Simulation summary

ωB97M-V//ωB97X-D3(BJ) run on SbO⁻ + F dissociation channel of electron attachment to an isolated SbOF molecule (remark: not checked against measurements) finished: thermochemical reaction threshold ΔE(0 K) = 3.14 eV